We ran r2SCAN+D3(BJ)-ATM on a neutral Nb-on-Ga antisite in Nb2MoGa2 (P4/mbm) (30-atom cell) and found that its mean density of states in a window of roughly ±0.4 eV centred on EF is 0.475 states/eV per atom.
We ran GGA-PBEsol on Ir4SeO7 (P1) (middle pair) and found that its mean density of states in a window of roughly ±0.4 eV centred on EF is 0.498 states/eV per atom and its pair association energy (negative favors association) is -0.834 eV.
When Ti(Sc) in ScZr3O (Pm-3m) (1 in 8) is calculated with r2SCAN-L, the mean density of states in a window of roughly ±0.4 eV centred on EF is 0.936 states/eV per atom.
When a neutral Zn vacancy (site 2 of 4) in Mg3Zn8Sn (P3m1) (36-atom cell) is calculated with r2SCAN+D3(BJ)-ATM, the mean density of states in a window of roughly ±0.4 eV centred on EF is 0.281 states/eV per atom.
When Mn5Al8 (R3m) is calculated with r²SCAN (remark: doubtful), the mean density of states in a window of roughly ±0.4 eV centred on EF is 0.531 states/eV per atom, the spin polarisation of the electronic states near the Fermi level is -22.55 % and the largest local spin magnetic moment μ_spin is 2.503 μB.
We ran GGA-PBEsol on Hg(In) in Pd3In (Pmmn) (1 in 8) and found that its mean density of states in a window of roughly ±0.4 eV centred on EF is 0.597 states/eV per atom.
We ran N12 on Ca2PdO4 (Fd-3m) and found that its mean density of states in a window of roughly ±0.4 eV centred on EF is 1.024 states/eV per atom and its maximum phonon frequency at Γ (simulation cell) is 558.7 cm⁻¹.
When Mg2InGa (P4/mmm) is calculated with LDA, the mean density of states in a window of roughly ±0.4 eV centred on EF is 0.366 states/eV per atom.
We ran r²SCAN on a neutral Ge-on-Sn antisite in SnSi5C4Ge2 (Pmm2) (48-atom cell) and found that its mean density of states in a window of roughly ±0.4 eV centred on EF is 0.107 states/eV per atom.
When zincblende MnTe is calculated with LDA, the mean density of states in a window of roughly ±0.4 eV centred on EF is 0.944 states/eV per atom, the spin polarisation of the electronic states near the Fermi level is -71.78 % and the largest local spin magnetic moment μ_spin is 4.245 μB. As measured, MnTe (NiAs type, P63/mmc) has an ordered moment of 5 μB (for Mn).
When Ga(Pt) (next to 4 Cu and 8 Pt) in WPt6Cu (P4/mmm) (1 in 24) is calculated with r²SCAN, the mean density of states in a window of roughly ±0.4 eV centred on EF is 0.542 states/eV per atom.
We ran r²SCAN on Na substituting for Sr in Sr2Zn4AlSn3 (P-4m2) (1 in 8) and found that its mean density of states in a window of roughly ±0.4 eV centred on EF is 0.231 states/eV per atom.
We ran LDA on Ni substituting for Co in MgZrIrCo (F-43m) (1 in 8) and found that its mean density of states in a window of roughly ±0.4 eV centred on EF is 0.518 states/eV per atom and its largest local spin magnetic moment μ_spin is 0.001 μB.
When UPtGa5 (P4/mmm) is calculated with LDA (remark: not the ground state), the mean density of states in a window of roughly ±0.4 eV centred on EF is 1.037 states/eV per atom.
We ran r2SCAN+rVV10 on Ga(Ni) (next to 2 Ag, 4 Cu, 4 Ni and 2 Sn) in Ni8AgCu4Sn3 (Pmmm) (1 in 16) and found that its mean density of states in a window of roughly ±0.4 eV centred on EF is 0.464 states/eV per atom.
We ran HSE on neutral V(Zr) in Hf2ZrC3 (C2/m) (24-atom cell) and found that its mean density of states in a window of roughly ±0.4 eV centred on EF is 0.271 states/eV per atom.
We ran GGA-PBEsol on neutral Ga(Ir) in LiIrGa2 (Fm-3m) (32-atom cell) and found that its mean density of states in a window of roughly ±0.4 eV centred on EF is 0.338 states/eV per atom.
When a neutral W vacancy (site 3 of 3) in W3VS5Se3 (Pm) (24-atom cell) is calculated with r2SCAN+rVV10, the mean density of states in a window of roughly ±0.4 eV centred on EF is 0.366 states/eV per atom.
We ran r2SCAN+rVV10 on neutral V(Ni) (site 2 of 2) in Pd2Ni2AgIn5 (P3m1) (30-atom cell) and found that its mean density of states in a window of roughly ±0.4 eV centred on EF is 0.400 states/eV per atom.
We ran r²SCAN on Cd(Zn) in La6CoZn2 (P-62m) (1 in 6) and found that its mean density of states in a window of roughly ±0.4 eV centred on EF is 1.126 states/eV per atom.
When Bi(Sn) in Y10In3Sn3 (P-62m) (1 in 6) is calculated with HSE, the mean density of states in a window of roughly ±0.4 eV centred on EF is 0.495 states/eV per atom.
We ran GGA-PBEsol on Cr(Al) in Nb2AlC MAX phase (1 in 8) and found that its mean density of states in a window of roughly ±0.4 eV centred on EF is 0.430 states/eV per atom, its spin polarisation of the electronic states near the Fermi level is 2.24 %, its M_tot per cell is 2.732 μB and its largest local spin magnetic moment μ_spin is 2.971 μB.
We ran GGA-PBEsol on neutral V(Ca) in Ca2Ir2Al3 (C2/m) (28-atom cell) and found that its mean density of states in a window of roughly ±0.4 eV centred on EF is 0.480 states/eV per atom.
We ran GGA-PBEsol on a vanadium substitutional on zirconium in Zr6InAl (Pm-3) (1 in 24) and found that its mean density of states in a window of roughly ±0.4 eV centred on EF is 1.124 states/eV per atom, its spin polarisation of the electronic states near the Fermi level is 1.55 %, its M_tot per cell is 1.428 μB and its largest local spin magnetic moment μ_spin is 0.861 μB.